Formula  System  Theory  Remark  Result
the reaction Ru(chd)(CO)3* → Ru(CO)3* + chd* on Ru(0001) precovered with 7.5 O per nm²  1.59 nm² cell, chd: 1,3-cyclohexadiene  harmonic transition-state theory on RPBE//rev-vdW-DF2  only an estimate, as no saddle converged; may be too fast, as any rise to the separated fragments isn't counted  log10 of the forward rate constant in s⁻¹ (200 °C) 0.1; log10 of the forward rate constant in s⁻¹ (300 °C) 3.0; log10 of the forward rate constant in s⁻¹ (400 °C) 5.0; log10 of the reaction probability per collision from the gas (300 °C, if the layer doesn't block it) -17.8
MoOF2(ads) → MoOF(ads) + F(ads) on the Mo(321) surface  -  harmonic transition-state theory on RPBE//rev-vdW-DF2  no saddle was found on the path  log10 of the forward rate constant in s⁻¹ (200 °C) 12.2; log10 of the forward rate constant in s⁻¹ (300 °C) 12.5; log10 of the forward rate constant in s⁻¹ (400 °C) 12.7; log10 of the backward rate constant in s⁻¹ (300 °C, per site at unit coverages) 4.7